Computed values

FrLiMgTe2 (I-4m2), Rb atom occupying a Fr lattice site, site fraction 1/5; HSE; calculated largest spacing between adjacent energy levels near the Fermi level: 3.092 eV; calculated highest occupied to lowest unoccupied eigenvalue gap: 3.092 eV
ordered Cd0.5Hg0.5S0.5Se0.5 (P3m1), (11-20) face, slab thickness = 8.5 Å; HSE; E_vac − E_VBM: 6.27 eV
ordered Mg0.5Zn0.25Cd0.25S (Cm); r²SCAN; G_VRH: 22.36 GPa; isotropic Young's modulus in the Voigt–Reuss–Hill (VRH) scheme: 60.09 GPa; maximum zone-centre phonon frequency ω_max of the modelled cell: 359.3 cm⁻¹; ΔE_mix vs. P1 MgZnS2 and P1 MgCdS2: 8.304 meV atom⁻¹; isotropic Poisson ratio (VRH): 0.344; longitudinal acoustic velocity (polycrystalline average): 5.350 km s⁻¹
LaNiO3 (R-3c), Hf substituting for La, 1 in 8; PBEsol+DMFT (remark: doubtful: the result may owe much to the strain of another method's geometry); largest persistent d-electron local moment in the paramagnet: 1.516 μ_B; largest instantaneous d-shell moment m_inst: 1.702 μ_B
Cr5Se2Te6 (C2/m); TASK; near-Fermi-level density of states (DOS, window half-width ≈ 0.4 eV): 0.331 states/eV per atom; near-EF spin polarization: 51.19 %; maximum local spin moment: 3.631 μ_B
CoGa4Al (I4/mcm), neutral Ga vacancy, 24-atom cell; GGA-PBEsol; near-Fermi-level density of states (DOS, window half-width ≈ 0.4 eV): 0.401 states/eV per atom
Bi2LaY (R-3m), (11-20) face, slab thickness = 6.8 Å; DFT-LDA; near-Fermi-level density of states (DOS, window half-width ≈ 0.2 eV): 0.581 states/eV per atom
Ba2PrSbO6 (R-3), (10-10) surface, 3.5 Å film; r²SCAN; electron affinity χ: 2.33 eV